Calculated properties

r2SCAN+U predicts that CdMn4O5 (I-4) has an energy gain ΔE of the spin-spiral (SS) state vs. the lowest collinear state of 6.4 meV per magnetic atom, a spin-spiral twist rate q of 199 ° per nm, a spin-spiral period of 18 angstrom and a deviation from collinearity of the nearest mutually rotated spins in the spin spiral of 83 °.

r2SCAN predicts that Mn3Ni (P63/mmc) has an energy gain ΔE of the spin-spiral (SS) state vs. the lowest collinear state of 0.0 meV per magnetic atom, a deviation from collinearity of the nearest mutually rotated spins in the spin spiral of 0.00 ° and a spin-spiral twist rate q of 0 ° per nm.